{"compound": "hexagonal Ti2TlC", "space_group": "P6_3/mmc", "method": "r²SCAN", "volume [Å³ per atom]": 15}
{"compound": "monoclinic SnV3O9", "space_group": "Cc", "method": "r2SCAN+U", "shear modulus [GPa]": 47, "Young's modulus [GPa]": 113}